First-principles data

[r2SCAN ΔSCF on r2SCAN+rVV10 geometries] NH₂/NH-terminated β-Si₃N₄(0001) with 6.0 NH₂ nm⁻² and 6.0 NH nm⁻², N atom (in C4H14HfN3; bonded to 2 H and Hf; accepting an H bond from N) of the adsorbed product of the step N-Hf(NMe2)3* + NH3 → N-Hf(NH2)(NMe2)2* + HNMe2 (earlier: Hf(NMe2)4 binds at N-H and loses NMe2 as HNMe2), coverage 0.67 per nm² (remark: its lab check passed, but had no case like this; the product may have lower forms): N 1s binding energy (referenced to the vacuum level of the adsorbate-free surface, calibrated to one measured line) = 401.17 eV, binding energy offset of the nitrogen 1s photoemission peak from the substrate's own peak = 0.75 eV, initial-state part of BE(N 1s) − BE(substrate N 1s) = 0.02 eV, final-state component of the N 1s CLS (referenced to the substrate line) = 0.73 eV
[PBEsol ΔSCF on r2SCAN+rVV10 geometries] silanol-terminated SiO₂ (α-cristobalite, (101) face) with 4.9 single ≡Si–OH sites per nm², N atom (in a molecule with no bond to the surface; bonded to 2 C and Hf; accepting an H bond from O; one of 3 alike) of intact adsorbed HfCp(NMe2)3, coverage 0.61 per nm² (remark: its lab check passed, but had no case like this): N 1s binding energy (referenced to the vacuum level of the adsorbate-free surface, calibrated to one measured line) = 403.79 eV